Calculated properties

We ran r2SCAN on Rh2LaB2O (I4/mmm) ([110]–[001] shear strain: +3%) and found that its electronic DOS in a window of about ±0.2 eV centered on the Fermi energy is 0.336 states/eV per atom, its energy difference ΔE with respect to the unstrained lattice is 3.289 meV per atom and its shearing stress is 2.763 GPa.
We ran r2SCAN on intermetallic TiTa2Nb5 (I4/mmm) (with the lattice vectors of TiTa2W5) and found that its electronic DOS in a window of about ±0.2 eV centered on the Fermi energy is 1.343 states/eV per atom.
When Y3Au2Ga (P4/mmm) (+1.5% uniaxial strain along [100], other dimensions held) is calculated with HSE06, the electronic DOS in a window of about ±0.2 eV centered on the Fermi energy is 0.445 states/eV per atom, the energy difference ΔE with respect to the unstrained lattice is 1.987 meV per atom and the tension-positive uniaxial stress is 1.786 GPa.
We ran vdW-DF on intermetallic Y2RuCo3 (R-3m) and found that its electronic DOS in a window of about ±0.2 eV centered on the Fermi energy is 1.209 states/eV per atom, its spin polarization near E_F is -39.65 % and its highest spin magnetic moment among all atomic sites is 0.915 μB.